Crystal; Space group; Case; Method; Remark; Result
Si2N2O; -; PKA on the O sublattice, sinoite structure, axes c < b < a, bonded to 2 Si, 200-atom cell at 0 K, kicked along [-0.39 1 -0.21], 48° from pointing at a bonded neighbour, on a line that passes 0.6 Å from the N atom 2.6 Å ahead, one trajectory after a recoil of 22.6 eV; r²SCAN molecular dynamics; -; "PKA kinetic energy at t = 27.6 fs 5.68 eV; PKA kinetic energy at t = 41.95 fs 1.99 eV; PKA kinetic energy at t = 63.44 fs 0.59 eV; PKA kinetic energy at t = 92.28 fs 0.30 eV; PKA kinetic energy at t = 138.72 fs 0.25 eV; PKA kinetic energy at t = 210.78 fs 0.03 eV"
bare (0001)-oriented α-Al2O3 surface; -; etch step CF3I(g) → CF3 (on 1 O) + I (on 1 Al), with the surface's O-Al and O-Al formed (CF3I breaking its C-I bond), 1.37 nm² cell; r²SCAN+rVV10; "the saddle may be that of another motion; charges from the smooth valence density"; "net atomic charge of the reacting O in the TS from Bader analysis -1.59 e; net atomic charge of the reacting Al in the TS from Bader analysis 2.44 e; net atomic charge of the reacting C in the TS from Bader analysis 2.57 e; net atomic charge of the reacting I in the TS from Bader analysis -0.73 e"
the aqueous cleavage of the Si-O bond of SiF3-OHf(OH)3 (a cluster model of a silicate of Hf) by H3PO4; -; 3 further explicit waters, etchant at 1 mol/L, associative path; B3LYP-D4/C-PCM; "this method missed its lab check; the metal has fewer neighbors than in many solids, so may react far more easily than its film; the metal may hold too few waters; forms with a further bridge, which can be much lower, were left out"; Gibbs free energy at 25 °C of the upper point relative to the lower point (points taken from the ωB97M-V barrier) 48.8 kJ mol⁻¹
gas-phase reaction WOF4(PH3) → WOF4 + PH3; -; -; a collision-limit estimate on r²SCAN-D4//PBE0-D3(BJ); "not checked against measurements; at the collision or kT/h limit"; upper bound on log10(k∞/s⁻¹) at 400 °C 13.1
inward migration of atomic sulfur at the (111) surface of palladium; -; 1.7 S atoms/nm², from its most stable site on the surface to that up to 2.15 Å deep; rev-vdW-DF2 + harmonic transition-state theory; not checked against measurements; "common logarithm of the first-order rate constant (s⁻¹) at 200 °C -5.3; common logarithm of the first-order rate constant (s⁻¹) at 300 °C -2.2; common logarithm of the first-order rate constant (s⁻¹) at 400 °C 0.0"
SiH2Cl2* scission to SiH2Cl* + Cl* on Si-terminated PtSi (011) (axis convention b < a < c) precovered by 15.8 Si nm⁻²; -; 1.58 nm² cell; rev-vdW-DF2; "this method missed its lab check on clean surfaces' barriers; the surface itself rearranges; the layer rearranges into a lower form than its reference; the search may have missed a lower arrangement of the layer"; Ea,rev (from separately adsorbed products) 1.78 eV
aqueous equilibrium [Pb(C2H5O7P2)(H2O)3]⁻ ⇌ [Pb(C2H4O7P2)(H2O)]²⁻ + 2 H2O + H⁺; -; ligand, in any protonation state: 1-hydroxyethane-1,1-diphosphonate; PBE0-D3(BJ)/SMD//B3LYP-D4 with 12 explicit outer waters; "the same calculation in ωB97M-V/SMD missed its lab check; the method's mean absolute error on like measurements is 2.2 log units"; pKa value at 25 °C 2.7
the third intermediate in the aqueous cleavage of the Sn-O bond of Sn(OH)3-OSn(OH)3 (a cluster model of SnO2) by H3PO4; -; "no further explicit waters, etchant at 1 mol/L, a path on which the metal first binds the new group; at this point: with the bond whole and a new group other than water on the metal"; B3LYP-D4/C-PCM; -; Sn–O(leaving group) distance 2.225 Å
diffusion of the interstitial F along the Σ5 (310)[001] symmetric tilt grain boundary in CsCl-type RuAl; -; -; r2SCAN meta-GGA; not checked against measurements; E_segr vs the same defect in bulk RuAl (<0 = bound) -2.62 eV
rutile GeO2; P42/mnm; Cd on Ge's site, in its lowest form at each charge; r2SCAN meta-GGA; "the supercell may bias an open shell's anisotropy; not checked against measurements"; "lowest principal value of the force dipole tensor at defect charge q = 0 (positive when it dilates the crystal) 11.6 eV; intermediate eigenvalue of the elastic dipole tensor in charge state 0 (positive for lattice expansion) 17.0 eV; maximum eigenvalue of the elastic dipole tensor Pij for q = 0 (positive = expansive) 22.6 eV"
4H-SiC; -; complex of substitutional O on the C site and substitutional Sc on the Si site, on the hexagonal site of C and the quasi-cubic site of Si, net spin 0 μB at charge +1 and 1 μB at charge 0; DD-r²SCAN; -; "ΔQ (+1/0) 2.80 amu^½ Å; maximum displacement of any atom between the q = +1 and q = 0 geometries 0.51 Å"
gaseous [MgBr2]2; -; name: magnesium dibromide dimer; G0W0@ωB97X-D3(BJ)//ωB97X-D3(BJ); -; ionization energy of occupied level 1, counted from the highest, degenerate levels grouped 10.6 eV
amorphous In-Ga oxide (In:Ga = 1:5); -; O atom (neighbours Ga at 1.83 Å (which has 5 O), Ga at 1.92 Å (5 O), In at 2.16 Å (6 O)), defect-free, quenched sample 4, 1 eV broadening, energy scale calibrated to ZnO's measured peak; r²SCAN with half a core hole; "not checked against measurements; a learned potential made the glass"; "O K-edge absorption cross section at the 1st of 3 peaks 1.28 Mb; peak absorption cross section at the oxygen K edge (2nd peak out of 3) 0.80 Mb; maximum cross-section of the 3rd of 3 peaks in the O K-edge absorption spectrum 0.82 Mb"
ordered Sc0.125Al0.875N; Cm; Mn interstitial defect, an ordered alloy; r2SCAN meta-GGA; -; "distance between Mn and its nearest neighbor N in the +4 charge state 1.80 Å; distance between Mn and its nearest neighbor N in the +3 charge state 1.85 Å; distance between Mn and its nearest neighbor N in the +2 charge state 1.98 Å; distance between Mn and its nearest neighbor N in the +1 charge state 2.03 Å; distance between Mn and its nearest neighbor N in the -1 charge state 1.91 Å"
HF-mediated aqueous cleavage of the Si-O bond of SiF-O at one corner of the Si6O9 triangular-prism cluster, on its lateral edge, with H at the remaining corners (SiO2 model); -; 3 further explicit waters, etchant at 1 mol/L, associative path; PBE0-D3(BJ)/SMD//B3LYP-D4; "this method missed its lab check; the change with temperature is unreliable"; log10 of the pseudo-first-order Eyring rate constant per bond in s⁻¹ at 80 °C and 1 mol/L etchant 3.0
fcc Rh Σ3(112)[1-10] symmetric tilt GB with Ru solute; -; substituting for Rh, 2.83 solute atoms per nm²; LAK + Landauer transport; "the same calculation in r2SCAN missed its lab check on pure metals' clean boundaries; the solute hardly binds there; the solute's site lies off the boundary plane; may not be converged"; "solute contribution to the specific grain boundary resistance 0.033 fΩ m²; resistance-area product 0.380 fΩ m²; average reflection probability R 47.0 %; Landauer conductance per unit area 1.235 ×10¹⁵ S/m²"
2H-WSe2 (P63/mmc) with Re on 12.5% of the W sites (2.0×10²¹ cm⁻³); -; bulk layered crystal, periodic array of neutral dopants, at the undoped r2SCAN+rVV10 lattice, site symmetry mm2, no spin-orbit coupling; HSE06 on r²SCAN+rVV10 geometries; "not checked against measurements; another form is close in energy, and other methods may prefer it; its carriers are neither clearly free nor bound"; "Re d-band center (minority spin, in the conduction band) relative to the valence band maximum 2.52 eV; onset of the minority-spin Re d-derived conduction-band states above the VBM 2.09 eV; highest energy of the minority-spin Re d-like states in the conduction band above the top of the valence band 2.99 eV; occupancy of the minority-spin Re d level in the conduction band 0.0 %; Re weight of the minority-spin Re d level in the CB 35 %"
the reaction Ir(CH2CHCH2)3* → Ir(CH2CHCH2)2(CH2CHCH)* + H* on Ir(211) precovered with 7.7 CO per nm²; -; 1.82 nm² cell; harmonic transition-state theory on RPBE//rev-vdW-DF2; "may be too fast, as any rise to the separated fragments isn't counted; the reactant is unbound in this method, so this means little"; "log10 of the forward rate constant in s⁻¹ at 200 °C 4.2; log10 of the forward rate constant in s⁻¹ at 300 °C 5.7; log10 of the forward rate constant in s⁻¹ at 400 °C 6.8"
a shorted capacitor of polar (Pca21) Hf0.5Zr0.5O2 (111) between Pt(111) electrodes; -; 6 cation planes thick, ordered alloy, fcc Pt strained to fit the film, abrupt single-domain model, polarization counted from cubic fluorite, with La in place of all the outermost cations and 1/2 O removed for each outermost cation at its top interface, polarized toward the top interface, planes counted from the interface that the polarization points away from; r²SCAN+rVV10; "not checked against measurements; an electrode reconstructed"; "polar cation–anion off-centring along the film normal in cation layer 1 0.14 Å; polar cation–anion off-centring along the film normal in cation layer 2 0.19 Å; polar cation–anion off-centring along the film normal in cation layer 3 0.19 Å; polar cation–anion off-centring along the film normal in cation layer 4 0.18 Å; polar cation–anion off-centring along the film normal in cation layer 5 0.20 Å"
α-phase Ga2O3 (space group R-3c) with 3.12% of the Ga atoms replaced by Sn (1.3×10²¹ cm⁻³); -; periodic array of neutral dopants, at the undoped r2SCAN lattice, site symmetry 3; r2SCAN meta-GGA; not checked against measurements; "mean NN distance dNN of Sn 2.062 Å; d_min(Sn–NN) 2.010 Å; maximum nearest-neighbor (NN) distance d_max of Sn 2.113 Å; displacement of the Sn atom from its ideal lattice site 0.00 Å; average bond length of the replaced host atom before doping 1.999 Å"
monoclinic ZrO2; P21/c; Mn on Zr's site, net spin 4 μB at charge +1 and 3 μB at charge 0; HISS; "the spin is unsure; such barriers missed their lab check, and real ones can be far lower"; non-radiative electron-capture barrier by Marcus theory, starting from charge state +1 2.46 eV
protonolysis reaction InF3 + (CH3)3CNH2 → In((CH3)3CNH)F2 + HF in the gas phase; -; -; collision-limit rate theory on ωB97M-V//ωB97X-D3(BJ); "this method missed its lab check on rates; no saddle was found, and the real rate may be far lower; the pair may be trapped as a complex"; "upper bound on log10(k∞/cm³ molecule⁻¹ s⁻¹) at 100 °C -12.7; upper bound on log10(k∞/cm³ molecule⁻¹ s⁻¹) at 200 °C -12.2; upper bound on log10(k∞/cm³ molecule⁻¹ s⁻¹) at 300 °C -11.9; upper bound on log10(k∞/cm³ molecule⁻¹ s⁻¹) at 400 °C -11.6"
AlN (aluminum nitride); -; substitutional Se on the N site, net spin 0 μB at charge +1 and 1 μB at charge 0; DD-r²SCAN; -; "(+/0) thermodynamic transition level above the valence band edge 5.70 eV; (+/0) thermodynamic transition level below the conduction band edge 0.95 eV"
pristine W(110); -; N atom (bonded to 3 C, and to W of the surface) of intact adsorbed NEt3, coverage 0.88 per nm²; r²SCAN ΔSCF on r²SCAN+rVV10 geometries; not checked against measurements; "core-level N 1s binding-energy shift (relative to N bonded to 3 C in gaseous NEt3, after adding the adsorbate-free surface's work function) 0.79 eV; initial-state part of the N 1s shift (relative to N bonded to 3 C in gaseous NEt3, after adding the adsorbate-free surface's work function) 3.24 eV; final-state (screening) part of the N 1s shift (relative to N bonded to 3 C in gaseous NEt3, after adding the adsorbate-free surface's work function) -2.45 eV"